Simulation summary

DFT (r2SCAN) predicts that a neutral Mg monovacancy (VMg) (11-fold site) in SrMg6Au4 (P-6m2) (33-atom cell) has a DOS near EF (about ±0.4 eV) of 0.398 states/eV per atom.
DFT (PBEsol) gives substitutional Os on the Ir site (OsIr) in MoIrO6 (P4/mnc) (1 in 4) a DOS near EF (about ±0.4 eV) of 0.344 states/eV per atom.
mBEEF gives VPt4S3Se7 (Cm) a DOS near EF (about ±0.4 eV) of 0.253 states/eV per atom, a spin polarization P close to the Fermi level of 36.76 % and a largest local spin magnetic moment μ_spin of 1.839 μ_B.
BEEF-vdW gives a nanosheet of PtTa2Se6 a DOS near EF (about ±0.4 eV) of 0.175 states/eV per atom.